Simulation summary

ordered Mg0.75Zn0.25O (P-6m2) was studied in r²SCAN, where its density equals 3.79 g/cm3, its energy relative to the most stable decomposition products equals 61 meV/atom and its E_coh equals 4.82 eV per atom. Ga3Ge2 (Cmmm) was studied in r²SCAN, where its calculated Eg equals 0.00 eV. Mn3CuPo4 (Pccm) was studied in r²SCAN, where its ΔHf equals -0.23 eV per atom. Au2GeMoO6 (P21/m) was studied in r²SCAN, where its density equals 7.00 g/cm3, its energy relative to the most stable decomposition products equals 107 meV/atom and its E_coh equals 4.63 eV per atom.